First-principles data

crystal & case & method & remark & E_seg at the most stable site (reference: most stable site in bulk Cu, negative = bound) [eV] \\
\hline
C at the Σ11 [1-10] symmetric tilt grain boundary with (113) boundary plane in fcc Cu & areal solute density 1.18 atoms/nm² & PBEsol & the same calculation in r2SCAN missed its lab check & -0.79 \\